1. a shorted capacitor of polar (Pca21) Hf0.5Zr0.5O2 (001) between O-ended IrO2(100) electrodes, 4 cation planes thick, ordered alloy, rutile IrO2 strained to fit the film, abrupt single-domain model, polarization counted from cubic fluorite, polarity named as it started, at the interface that the polarization points away from: r2SCAN+rVV10 (remark: not checked against measurements; the film distorted out of its phase; the film reconstructed here) areal density of contacts from the film's Hf to the electrode's Ir 6.3 per nm², shortest length of contacts from the film's Hf to the electrode's Ir 2.99 Å, mean length of contacts from the film's Hf to the electrode's Ir 3.18 Å